When Zn4Te3S in P-43m (-2.4% biaxial strain in the (001) plane) is calculated with rSCAN, the computed band gap is 1.43 eV.
When K3NbO8 in I-42m is calculated with HSE06@PBE, the computed band gap is 5.12 eV.
We ran PW91 on a sheet of TiSe2 (+1.2% biaxial strain in its plane) and found that its computed band gap is 0.00 eV.
We ran PBE0 on ZnTe in F-43m (-1.6% uniaxial strain along [001]) and found that its computed band gap is 2.46 eV. Measurements on unstrained ZnTe (F-43m) find a band gap of 2.26 eV (bulk).
We ran HSE06@PBE on Al₃B₅N₈ in Pmm2 (at 2 GPa) and found that its computed band gap is 4.93 eV.
When wurtzite beryllium telluride ((0001) in-plane biaxial strain of -3.6%, no out-of-plane cell relaxation) is calculated with GW (G0W0@LDA), the computed band gap is 2.67 eV. Measurements on unstrained BeTe (zinc blende, F-43m) find a band gap of 2.8 eV (300 K, indirect, optical reflection).
When InAl2As2Sb in Imm2 (+1.6% uniaxial strain along [010], other dimensions held) is calculated with HSE06, the computed band gap is 1.29 eV.
We ran PBEsol on Cd₂HgZnSe₄ in Cm and found that its computed band gap is 0.00 eV.
We ran MS2 on NbC in P63/mmc (on the lattice of NbN) and found that its computed band gap is 0.00 eV. Experiment gives unstrained NbC (phase not stated) a band gap of 0 eV (a metal, no gap).
When GaSc₂AlN₄ in I4/mmm (at 6 GPa) is calculated with HSE06, the computed band gap is 1.67 eV.
We ran GLLB-SC on CdZnSeTe in P3m1 (under biaxial strain of +1.5% in the (10-10) plane) and found that its computed band gap is 1.13 eV.
We ran PBEsol on LaHo3N4 in Pm-3m (on the lattice of YHo3N4) and found that its computed band gap is 0.00 eV.
We ran PBEsol on In₂Ga₃Al₃N₈ in Pm (under biaxial strain of +0.5% in the (100) plane) and found that its computed band gap is 1.43 eV.
We ran r2SCAN on BeAl₂P₂S in P-6m2 and found that its computed band gap is 0.73 eV.
We ran revTPSS on LaYAl2O6 in I-42m and found that its computed band gap is 3.61 eV.
When Ga₄P₂AsSb in I-4 (under biaxial strain of +0.8% in the (110) plane) is calculated with PBEsol, the computed band gap is 0.59 eV.